First-principles data

Crystal & Space group & lab value & Method & Remark & Result \\
\hline
Ga3Cu on amorphous Al2O3 & - & - & r2SCAN meta-GGA & a learned potential made the glass & Φ$_m$ of the separated electrode 4.24 eV; unrelaxed work of separation 0.662 J/m² \\
P212121 BaGeO3(001) on P63/mmc MoSe2(0001) & - & - & r2SCAN+rVV10 & - & interface separation energy 0.329 J/m²; shortest interfacial contact distance 3.01 Å; potential step due to the interface dipole -0.250 eV \\
film of Ga(100) [Cmce] on KCl(100) [Fm$\bar{3}$m] & - & - & r2SCAN+rVV10 with HSE06 band edges & this method failed a lab check: a barrier's change between two metals on one substrate & φ$_{Bn}$ 3.17 eV; φ$_{Bp}$ 3.43 eV \\
Pm-3m FeCo(110) on P31c Si3N4(10-10) & - & - & r2SCAN+rVV10 & - & shortest interfacial contact distance 1.95 Å; potential step due to the interface dipole 0.322 eV \\
amorphous GaTaO$_4$/GaN & - & - & dielectric-dependent PBE0 & a learned potential made the glass & calculated forbidden gap width of the dielectric 6.10 eV \\
theta-alumina & - & Al2O3 (R-3c): shear modulus = 163 GPa (ceramic, pore-free); Al2O3 (phase not stated): Young's modulus = 380 GPa (fiber) & r2SCAN meta-GGA & - & G 113 GPa; elastic modulus (E) 287 GPa \\
SrTe(100) [Fm$\bar{3}$m] on TiO$_2$(100) [P4$_2$/mnm] & - & - & r2SCAN+rVV10 with HSE06 band edges & - & valence band offset E$_v$(SrTe) − E$_v$(TiO$_2$) 2.75 eV; conduction band offset E$_c$(SrTe) − E$_c$(TiO$_2$) 1.57 eV \\
film of ScPt(110) [Pm$\bar{3}$m] on KH(110) [Fm$\bar{3}$m] & - & - & r2SCAN+rVV10 with HSE06 band edges & this method failed a lab check: a barrier's change between two metals on one substrate & φ$_{Bn}$ 1.26 eV; φ$_{Bp}$ 3.24 eV \\
InAs0.875P0.125/InAs0.75P0.25 on GaSb(001) & - & - & HSE06+SOC & - & conduction band offset E$_c$(InAs$_{0.75}$P$_{0.25}$) − E$_c$(InAs$_{0.875}$P$_{0.125}$) 0.0619 eV; valence band offset E$_v$(InAs$_{0.875}$P$_{0.125}$) − E$_v$(InAs$_{0.75}$P$_{0.25}$) 0.0293 eV; calculated energy gap of InAs$_{0.875}$P$_{0.125}$ 0.344 eV; calculated energy gap of InAs$_{0.75}$P$_{0.25}$ 0.435 eV \\
film of MoO$_2$(010) [P2$_1$/c] on Li$_2$O(111) [Fm$\bar{3}$m] & - & - & r2SCAN+rVV10 with HSE06 band edges & this method failed a lab check: a barrier's change between two metals on one substrate & φ$_{Bn}$ 5.76 eV; φ$_{Bp}$ 0.910 eV \\
monolayer MoSSe (Se side down) on Sn(101) & - & - & r2SCAN+rVV10 & - & unrelaxed work of separation W$_{sep}$ 0.381 J/m²; equilibrium interlayer distance d$_{eq}$ 3.13 Å; contact work function 4.39 eV; change in vacuum level upon adsorption of the 2D material 0.900 eV \\
TaIr & Pmma & - & r2SCAN meta-GGA & - & heat of formation -0.6 eV/atom \\
luzonite Ga$_3$AlAs$_4$ & P$\bar{4}$3m & - & r2SCAN meta-GGA & - & heat of formation -0.5 eV/atom \\
Sr(10$\bar{1}$1) [P6$_3$/mmc]/Cu$_3$Sn(001) [Pmmn] stack & - & - & r2SCAN+rVV10 & - & interface separation energy 1.87 J/m²; shortest interfacial contact distance 3.03 Å; interfacial contact potential -2.05 eV \\
1L-YOBr/1L-PtO$_2$ & - & - & r2SCAN+rVV10 with HSE06 band edges & this method failed a lab check: barrier for holes & valence band offset E$_v$(PtO$_2$) − E$_v$(YOBr) -0.196 eV \\
Fddd SrN6(011) on Pm-3m BaSnO3(110) & - & - & r2SCAN+rVV10 & - & interface separation energy 1.34 J/m²; shortest interfacial contact distance 2.38 Å; potential step due to the interface dipole 0.00730 eV \\
Pd(111)/Bi$_2$O$_3$($\bar{1}$01) interface & - & - & r2SCAN+rVV10 & this method failed a lab check: a work of adhesion's change between two substrates & work of interfacial separation per unit area 1.21 J/m²; interfacial work of adhesion (bounded above by 2γ of the metal) 1.21 J/m²; Young's contact angle 111 ° \\
R-3m NiBr2(0001) on P63/mmc MoS2(0001) & - & - & r2SCAN+rVV10 & - & interface separation energy 0.258 J/m²; shortest interfacial contact distance 3.55 Å; potential step due to the interface dipole -0.0855 eV \\
Au(111) [Fm$\bar{3}$m]/Xe(111) [Fm$\bar{3}$m] stack & - & - & r2SCAN+rVV10 & this method failed a lab check: work of separation & interface separation energy 0.259 J/m² \\
zinc-blende GeSi & - & - & HSE06 hybrid DFT & - & calculated E$_g$^dir 2.62 eV \\
tetragonal Cu2ZnGeS4(001) covered by hexagonal BaAg5(11-21) & - & - & r2SCAN+rVV10 & - & shortest interfacial contact distance 2.66 Å; potential step due to the interface dipole -1.05 eV \\
FePd(101) [P4/mmm]/Ti(10$\bar{1}$1) [P6$_3$/mmc] stack & - & - & r2SCAN+rVV10 & - & shortest interfacial contact distance 2.42 Å \\
ML α-In$_2$Se$_3$ (tetrahedral In down) in contact with Ca$_2$N & - & - & r2SCAN+rVV10 with HSE06 band edges & the sheet didn't stay whole; this method failed a lab check: a barrier's change between two contacts, against spectra & φ$_{Bn}$ 0.632 eV; φ$_{Bp}$ 0.906 eV \\
film of Ba$_3$SnO(110) [Pm$\bar{3}$m] on As$_2$Se$_3$(010) [P2$_1$/c] & - & - & r2SCAN+rVV10 with HSE06 band edges & this method failed a lab check: a barrier's change between two metals on one substrate & φ$_{Bn}$ 0.845 eV; φ$_{Bp}$ 1.12 eV \\
YSi$_2$(103) [I4$_1$/amd]/BaAg$_5$(10$\bar{1}$0) [P6/mmm] stack & - & - & r2SCAN+rVV10 & - & interface separation energy 1.54 J/m²; shortest interfacial contact distance 2.41 Å; interfacial contact potential 0.410 eV \\
TiN(001)/baddeleyite-type HfO$_2$(111) interface & - & - & r2SCAN+rVV10 & - & interlayer distance at the interface 1.95 Å \\
P6/mmm YB2(11-20) on F-43m GaN(110) & - & - & r2SCAN+rVV10 & this method failed a lab check: work of separation & interface separation energy 2.48 J/m² \\
Pm-3m KMgF3(110) on C2/m Ga2O3(100) & - & - & r2SCAN+rVV10 with HSE06 band edges & - & valence band offset E$_v$(KMgF$_3$) − E$_v$(Ga$_2$O$_3$) -3.50 eV; conduction band offset E$_c$(KMgF$_3$) − E$_c$(Ga$_2$O$_3$) 2.13 eV \\
Sr$_3$PtSn$_3$ & C2/m & - & r2SCAN meta-GGA & - & B$_0$ 46 GPa \\
Te(10$\bar{1}$0) [P3$_1$21] on BaSb$_2$O$_6$(11$\bar{2}$0) [P$\bar{3}$1m] & - & - & r2SCAN+rVV10 with HSE06 band edges & - & valence band offset E$_v$(Te) − E$_v$(BaSb$_2$O$_6$) 3.56 eV; conduction band offset E$_c$(Te) − E$_c$(BaSb$_2$O$_6$) -0.892 eV \\
Fm-3m Au(111) on F-43m BeSe(110) & - & - & r2SCAN+rVV10 & this method failed a lab check: work of separation & interface separation energy 0.780 J/m² \\
PtSi(101) [Pnma]/CuAl(11$\bar{2}$) [C2/m] stack & - & - & r2SCAN+rVV10 & - & interface separation energy 2.60 J/m²; shortest interfacial contact distance 2.35 Å; interfacial contact potential 0.698 eV \\